DFT results

With r2SCAN+rVV10, we obtain for the reaction Ru(chd)(CO)3 → Ru(chd)(CO)2* + CO (neutral ligand's displacement; chd = 1,3-cyclohexadiene) on β-Si₃N₄ (0001) surface with NH₂ and NH densities of 6.0 and 6.0 nm⁻², respectively (1.50 nm² simulation cell) a d(Ru-N) of the new bond, product of 2.26 Å.